breakdown of CCCHCHC(C)CC already adsorbed on ruthenium (10-15) into CHCHCC* and CCCC* by harmonic transition-state theory on r2SCAN+rVV10//rev-vdW-DF2 (remark: the same calculation in rev-vdW-DF2 missed its lab check on barriers) → lg(k_fwd/s⁻¹) at 200 °C -0.1, lg(k_fwd/s⁻¹) at 300 °C 2.3, lg(k_fwd/s⁻¹) at 400 °C 4.0, common logarithm of the rate constant of the back reaction in s⁻¹ per site, at 300 °C and unit coverages 2.0
H-segregated Rh(111)/TiN(001) coincidence interface, one solute atom per 1.00 nm², matched at 16:11 surface cells, rotated by 4.3°, TiN strained by 2.4% and -0.8% by PBEsol (remark: the same calculation in r2SCAN missed its lab check; an idealized interface, with no sites tried inside the TiN) → Rice-Wang change in work of separation per solute atom, solute on the TiN fracture surface (negative if embrittling) 0.58 eV
clean α-Al2O3(0001), Cl atom (bonded to Al of the surface) of reacted NbCl5 (split into Cl4Nb (on Al and O) and Cl (on Al)), coverage 0.73 per nm² by HSE06 ΔSCF on r2SCAN+rVV10 geometries (remark: its lab check passed, but had no case like this; other products may be lower) → Cl 2p3/2 binding energy (referenced to the vacuum level of the adsorbate-free surface, calibrated to one measured line) 202.93 eV
a Si dangling bond (backed by three C) near the interface of SiO2 on the polar faces of 4H-SiC, 0.8 Å into the 4H-SiC from interface 1, the Si face, (0001), of 4H-SiC against SiO2, total charge 0, reaction: Si• + HF → Si-F + H by HSE06 (remark: one path at one site in one model; the released atom ends up bonded, not free; more than one step, with one saddle converged; not checked against measurements) → energy barrier from the initial state to the transition state 1.30 eV, activation energy for the reverse reaction, E_a,r 2.89 eV
InRuSc2 in P4/mmm by r2SCAN + Boltzmann transport (remark: this method missed its lab check) → a-axis electron mean free path at 295 K, ρλ/ρ_ph 13.1 nm, c-axis electron mean free path at 295 K, ρλ/ρ_ph 14.0 nm, current-weighted electron mean free path along the a axis at 295 K 14.1 nm, current-weighted electron mean free path along the c axis at 295 K 14.4 nm
reaction Rh(Me-amd)(CO)* → Rh(Me-amd)* + CO* on Al/Rh-terminated RhAl(110), Me-amd: N,N'-dimethylacetamidinate by optB88-vdW//rev-vdW-DF2 (remark: the same calculation in rev-vdW-DF2 missed its lab check) → forward activation barrier from the adsorbed reactant 0.81 eV
rearranged form of α-cristobalite SiO2(101) with NH2, recoil ejection of H from the surface, kick along the outward normal to the H atom, which has 1 H-N bond to the surface and is outermost, 1.63 nm² cell at 0 K by r2SCAN → H–N bond length to the surface before the recoil 1.01 Å, net Bader charge of the kicked hydrogen atom prior to recoil 0.42 e, pre-recoil average Bader net charge of the nitrogen atoms bonded to it -1.68 e
interstitial H in non-crystalline In-Zn oxide of metal ratio In:Zn = 1:2, charge +1, as a hydroxyl whose O is bonded to Zn at 2.02 Å, In at 2.16 Å, In at 2.34 Å, with the next O 1.58 Å from H by r2SCAN (remark: a learned potential made the glass; this method's wavenumbers just missed their lab check) → calculated harmonic O-H stretch frequency 2815 cm⁻¹, d(O–H) 1.010 Å, Bader charge of the hydrogen atom 0.62 e